Simulation summary

Calculations on the deprotonation of [Au(C2H4NO2)(H2O)] to [Au(C2H4NO2)(OH)]⁻ and H⁺ in aqueous solution (ligand, in any protonation state: glycinate) with PBE0-D3(BJ)/SMD//B3LYP-D4 with no outer waters and a literature proton hydration energy (remark: the same calculation in ωB97M-V/SMD missed its lab check; the method's mean absolute error on like measurements is 4.1 log units) yield a pKa (25 °C) of 6.4. With PBE0-D3(BJ)/SMD//B3LYP-D4 with 12 explicit outer waters, we obtain for the aqueous-phase conversion of [Cd(C2H3O2)(H2O)5]⁺ to [Cd(C2H3O2)(OH)(H2O)3] with release of H2O and H⁺ (ligand, in any protonation state: acetate) (remark: the same calculation in ωB97M-V/SMD missed its lab check; the method's mean absolute error on like measurements is 2.2 log units) a pKa (25 °C) of 7.2. With ωB97M-V/C-PCM//B3LYP-D4 with no outer waters and a literature proton hydration energy, we obtain for the aqueous equilibrium [Ba(C2H6O7P2)(H2O)7] ⇌ [Ba(C2H5O7P2)(H2O)6]⁻ + H2O + H⁺ (ligand, in any protonation state: 1-hydroxyethane-1,1-diphosphonate) (remark: the same calculation in ωB97M-V/SMD missed its lab check) a pKa (25 °C) of 10.9. Calculations on the aqueous equilibrium [Zr(C6H6O7)(H2O)5]²⁺ ⇌ [Zr(C6H5O7)(H2O)5]⁺ + H⁺ (ligand, in any protonation state: citrate) with ωB97M-V/C-PCM//B3LYP-D4 with no outer waters and a literature proton hydration energy (remark: the same calculation in ωB97M-V/SMD missed its lab check) yield a pKa (25 °C) of -6.6. With PBE0-D3(BJ)/SMD//B3LYP-D4 with 12 explicit outer waters, we obtain for the aqueous equilibrium [Ni(C3H4N2)2(H2O)4]²⁺ ⇌ [Ni(C3H4N2)2(OH)(H2O)3]⁺ + H⁺ (ligand, in any protonation state: pyrazole) (remark: the same calculation in ωB97M-V/SMD missed its lab check; the method's mean absolute error on like measurements is 2.2 log units) a pKa (25 °C) of 7.0. With PBE0-D3(BJ)/SMD//B3LYP-D4 with no outer waters and a literature proton hydration energy, we obtain for the aqueous equilibrium [Ce(C2H5O7P2)(H2O)6] ⇌ [Ce(C2H4O7P2)(H2O)4]⁻ + 2 H2O + H⁺ (ligand, in any protonation state: 1-hydroxyethane-1,1-diphosphonate) (remark: the same calculation in ωB97M-V/SMD missed its lab check; the method's mean absolute error on like measurements is 4.1 log units) a pKa (25 °C) of 11.3. Calculations on the aqueous deprotonation reaction [Ru(C5H7O2)(H2O)4]⁺ → [Ru(C5H7O2)(OH)(H2O)3] + H⁺ (ligand, in any protonation state: acetylacetonate) with ωB97M-V/SMD//B3LYP-D4 with no outer waters and a literature proton hydration energy (remark: this method missed its lab check; the method's mean absolute error on like measurements is 4.1 log units; a structure keeps a stray imaginary mode) yield a pKa (25 °C) of 11.2 and a standard Gibbs energy of reaction (ΔrG°) at 25 °C of 63.7 kJ mol⁻¹. With ωB97M-V/C-PCM//B3LYP-D4 with no outer waters and a literature proton hydration energy, we obtain for the aqueous-phase conversion of [ScCl2(H2O)5]⁺ to [ScCl2(OH)(H2O)3] with release of H2O and H⁺ (remark: the same calculation in ωB97M-V/SMD missed its lab check) a pKa (25 °C) of -3.3. Calculations on the aqueous equilibrium [Hg(C2H8N2)(H2O)3]²⁺ ⇌ [Hg(C2H8N2)(OH)(H2O)]⁺ + H2O + H⁺ (ligand, in any protonation state: ethylenediamine) with ωB97M-V/SMD//B3LYP-D4 with no outer waters and a literature proton hydration energy (remark: this method missed its lab check; the method's mean absolute error on like measurements is 4.1 log units) yield a pKa (25 °C) of -0.3 and a standard Gibbs energy of reaction (ΔrG°) at 25 °C of -1.5 kJ mol⁻¹. With r²SCAN-D4/SMD//B3LYP-D4 with 12 explicit outer waters, we obtain for the loss of H⁺ from [La(H3SiO4)(H2O)7]²⁺ to form [La(H3SiO4)(OH)(H2O)6]⁺ in aqueous solution (ligand, in any protonation state: silicate) (remark: the same calculation in ωB97M-V/SMD missed its lab check; the method's mean absolute error on like measurements is 2.6 log units) a pKa (25 °C) of 6.3. Calculations on the loss of H⁺ from [TiF(H2O)5]²⁺ to form [TiF(OH)(H2O)4]⁺ in aqueous solution with ωB97M-V/SMD//B3LYP-D4 with no outer waters and a literature proton hydration energy (remark: this method missed its lab check; the method's mean absolute error on like measurements is 4.1 log units) yield a pKa (25 °C) of 0.3 and a standard Gibbs energy of reaction (ΔrG°) at 25 °C of 1.7 kJ mol⁻¹. With r²SCAN-D4/SMD//B3LYP-D4 with no outer waters and a literature proton hydration energy, we obtain for [Sr(C6H4O2)(H2O)6](aq) + H2O ⇌ [Sr(C6H4O2)(OH)(H2O)6]⁻(aq) + H⁺(aq) (ligand, in any protonation state: catecholate) (remark: the same calculation in ωB97M-V/SMD missed its lab check; the method's mean absolute error on like measurements is 4.0 log units) a pKa (25 °C) of 15.9. Calculations on the aqueous equilibrium [Fe(C3H3O4)(H2O)5]⁺ ⇌ [Fe(C3H2O4)(H2O)4] + H2O + H⁺ (ligand, in any protonation state: malonate) with ωB97M-V/SMD//B3LYP-D4 with no outer waters and a literature proton hydration energy (remark: this method missed its lab check; the method's mean absolute error on like measurements is 4.1 log units) yield a pKa (25 °C) of 0.0 and a standard Gibbs energy of reaction (ΔrG°) at 25 °C of -0.1 kJ mol⁻¹. Calculations on the loss of H⁺ from [Co(C2H4NO2)(H2O)4]²⁺ to form [Co(C2H4NO2)(OH)(H2O)3]⁺ in aqueous solution (ligand, in any protonation state: glycinate) with ωB97M-V/SMD//B3LYP-D4 with 12 explicit outer waters (remark: this method missed its lab check; the method's mean absolute error on like measurements is 1.6 log units) yield a pKa (25 °C) of 7.4 and a standard Gibbs energy of reaction (ΔrG°) at 25 °C of 42.3 kJ mol⁻¹. Calculations on H⁺ release from [Zr(H3SiO4)(OH)(H2O)6]²⁺ yielding [Zr(H3SiO4)(OH)2(H2O)3]⁺ + 2 H2O in water (ligand, in any protonation state: silicate) with PBE0-D3(BJ)/SMD//B3LYP-D4 with 12 explicit outer waters (remark: the same calculation in ωB97M-V/SMD missed its lab check; the method's mean absolute error on like measurements is 2.2 log units) yield a pKa (25 °C) of -1.3. With ωB97M-V/SMD//B3LYP-D4 with 12 explicit outer waters, we obtain for the aqueous equilibrium [Cr(C2H5O7P2)(H2O)4] ⇌ [Cr(C2H4O7P2)(H2O)4]⁻ + H⁺ (ligand, in any protonation state: 1-hydroxyethane-1,1-diphosphonate) (remark: this method missed its lab check; the method's mean absolute error on like measurements is 1.6 log units) a pKa (25 °C) of 1.6 and a standard Gibbs energy of reaction (ΔrG°) at 25 °C of 9.2 kJ mol⁻¹. Calculations on the aqueous deprotonation reaction [Mg(C2H3O2)(H2O)5]⁺ → [Mg(C2H3O2)(OH)(H2O)4] + H⁺ (ligand, in any protonation state: acetate) with LC-ωPBE-D3(BJ)/SMD//B3LYP-D4 with no outer waters and a literature proton hydration energy (remark: the same calculation in ωB97M-V/SMD missed its lab check; the method's mean absolute error on like measurements is 4.1 log units) yield a pKa (25 °C) of 16.0. Calculations on the loss of H⁺ and H2O from the neutral complex [Sr(SO4)(H2O)7] to form [Sr(SO4)(OH)(H2O)5]⁻ in water (ligand, in any protonation state: sulfate) with r²SCAN-D4/SMD//B3LYP-D4 with 12 explicit outer waters (remark: the same calculation in ωB97M-V/SMD missed its lab check; the method's mean absolute error on like measurements is 2.6 log units) yield a pKa (25 °C) of 12.3. With r²SCAN-D4/SMD//B3LYP-D4 with no outer waters and a literature proton hydration energy, we obtain for [Y(C4H4O6)(H2O)5]⁺(aq) + H2O(aq) ⇌ [Y(C4H3O6)(H2O)6](aq) + H⁺(aq) (ligand, in any protonation state: L-tartrate) (remark: the same calculation in ωB97M-V/SMD missed its lab check; the method's mean absolute error on like measurements is 4.0 log units) a pKa (25 °C) of 10.4. With DLPNO-CCSD(T)/CBS//B3LYP-D4 plus ωB97M-V/SMD solvation with no outer waters and a literature proton hydration energy, we obtain for the loss of H⁺ and H2O from the neutral complex [B(C6H6O7)(OH)(H2O)] to form [B(C6H5O7)(OH)]⁻ in water (ligand, in any protonation state: citrate) (remark: the same calculation in ωB97M-V/SMD missed its lab check; the method's mean absolute error on like measurements is 4.4 log units) a pKa (25 °C) of -4.8. With LC-ωPBE-D3(BJ)/SMD//B3LYP-D4 with no outer waters and a literature proton hydration energy, we obtain for the aqueous equilibrium [Ru(C2HO4)(H2O)5]⁺ ⇌ [Ru(C2O4)(H2O)4] + H2O + H⁺ (ligand, in any protonation state: oxalate) (remark: the same calculation in ωB97M-V/SMD missed its lab check; the method's mean absolute error on like measurements is 4.1 log units) a pKa (25 °C) of -0.8. With ωB97M-V/SMD//B3LYP-D4 with no outer waters and a literature proton hydration energy, we obtain for the loss of H⁺ from [Pt(C2H7NO)(H2O)2]²⁺ to form [Pt(C2H6NO)(H2O)2]⁺ in aqueous solution (ligand, in any protonation state: ethanolamine) (remark: this method missed its lab check; the method's mean absolute error on like measurements is 4.1 log units) a pKa (25 °C) of -1.6 and a standard Gibbs energy of reaction (ΔrG°) at 25 °C of -9.2 kJ mol⁻¹. Calculations on the aqueous deprotonation reaction [Mg(C2H4NO2)(H2O)4]⁺ → [Mg(C2H4NO2)(OH)(H2O)3] + H⁺ (ligand, in any protonation state: glycinate) with LC-ωPBE-D3(BJ)/SMD//B3LYP-D4 with no outer waters and a literature proton hydration energy (remark: the same calculation in ωB97M-V/SMD missed its lab check; the method's mean absolute error on like measurements is 4.1 log units) yield a pKa (25 °C) of 15.7. Calculations on the aqueous-phase conversion of [TeO(HO2)2(OH)3]⁻ to [TeO2(HO2)2(OH)2]²⁻ with release of H⁺ (ligand, in any protonation state: peroxide) with r²SCAN-D4/SMD//B3LYP-D4 with 12 explicit outer waters (remark: the same calculation in ωB97M-V/SMD missed its lab check; the method's mean absolute error on like measurements is 2.6 log units) yield a pKa (25 °C) of 8.2.